Computed values

With DFT (PBEsol), we obtain for neutral V(Bi) in Cs2Lu2Bi2S [I4/mmm, #139] (35-atom supercell, referenced to the pure elements) a ΔEf of 2.05 eV. Calculations on neutral V(Sc) (12-fold site) in Sc3Si [Pnma, #62] (32-atom simulation cell, Sc-rich chemical potentials) with PET-OMAD-S (machine-learned potential) yield a ΔEf of 2.42 eV. With SCAN, we obtain for neutral V(Os) in cubic Laves phase ThOs2 (24-atom simulation cell, Os-rich chemical potentials) (remark: doubtful: it includes the strain energy of another functional's geometry) a ΔEf of 2.12 eV. With mBEEF, we obtain for a neutral Ga-on-As antisite in Ga4P2AsSb [Pm] (32-atom cell, from the pure elements) (remark: doubtful: it includes the strain energy of another functional's geometry) a ΔEf of 1.79 eV. With DFT (PBEsol), we obtain for neutral V(Ca) in calcium nitride hydride [Fd-3m, #227] (32-atom supercell, referenced to the pure elements) a ΔEf of 5.08 eV. With HSE06 hybrid DFT, we obtain for neutral V(Ge) (6-fold site) in TiNbGe [P-62m, #189] (27-atom supercell, referenced to the pure elements) (remark: doubtful: it includes the strain energy of another functional's geometry) a ΔEf of 2.34 eV. With MACE-MPA-0 (machine-learned potential), we obtain for a neutral Te-on-Cu antisite in LaCu2BiO2Te2 [P4mm] (32-atom cell, from the pure elements) a ΔEf of 1.45 eV. Calculations on neutral V(Al) in chalcopyrite silver aluminum disulfide (40-atom supercell, referenced to the pure elements) with SevenNet-0+D3(BJ) (machine-learned potential) yield a ΔEf of 4.68 eV.